Simulation summary

GeSi4O10 [F222], neutral O vacancy (VO) (site 2 of 3), 30-atom cell, from the pure elements by DFT (r2SCAN) (remark: doubtful: two programs disagree under PBEsol) => defect formation enthalpy ΔH_f 6.09 eV
CuCdAlTe3 [Cm], (010) surface, 6.5 Å film by SOGGA (remark: doubtful: it includes the strain energy of another functional's geometry) => specific surface energy 0.38 J m-2
IrCo4Al5(100) surface [Cmmm], 8.1 Å film by HISS (remark: doubtful) => work function 4.73 eV
InGaPAs(010) surface [Pmm2], 18.3 Å film by hybrid DFT (HSE06) => specific surface energy 0.64 J m-2
In2Ga2AsSb3 [Amm2], neutral As vacancy, 32-atom cell, from the pure elements by PET-OMat-S (machine-learned potential) => defect formation enthalpy ΔH_f 2.05 eV
LiNiH3 [R-3m] by LAK => DOS near E_F (about ±0.4 eV) 0.143 states/eV per atom
NiVO4(001) surface [C2/m], 18.0 Å film by DFT (PBEsol) (remark: doubtful) => work function 6.29 eV
HfIn7Bi8 [Imm2], middle pair by hybrid DFT (HSE06) (remark: doubtful: it includes the strain energy of another functional's geometry) => pairwise interaction energy ΔE_int (positive = repulsive) -0.144 eV
ScFe2GeC [Cmcm] by DFT (PBEsol) (remark: doubtful: it relaxed to a cell whose proportions differ from the given one's by over 8%) => volume 12.4 Å3/atom
MgZnSn3O8 [Cm], neutral Zn antisite on the Sn site (ZnSn) (site 2 of 2), 26-atom cell by DFT (r2SCAN) => net magnetic moment of the simulation cell (spin only) 2 Bohr magnetons, largest on-site spin moment 0.409 Bohr magnetons
ScHfPd6 [P63/mmc], neutral Sc-on-Pd antisite (site 2 of 2), 32-atom cell, from the pure elements by hybrid DFT (HSE06) (remark: doubtful: it includes the strain energy of another functional's geometry) => defect formation enthalpy ΔH_f 0.91 eV
MgCdZn2O4 [I-4m2] by hybrid DFT (HSE06) => ΔE_f -1.59 eV/atom
YSc2AlC [P4/mmm], neutral Al self-interstitial (Al_{i}), 30-atom cell by DFT (PBEsol) => DOS near E_F (about ±0.4 eV) 0.436 states/eV per atom
K2NiBr5 [I4mm] by DFT (r2SCAN) => largest on-site spin moment 0.926 Bohr magnetons
Cu3AsS4 [P-43m], Co at the As position (CoAs), 1 in 4 by DFT (r2SCAN) => DOS near E_F (about ±0.4 eV) 0.429 states/eV per atom
Y2ScZr3N6 [C2/m], (010) surface, 4.9 Å film by hybrid DFT (HSE06) => calculated bandgap energy 0.00 eV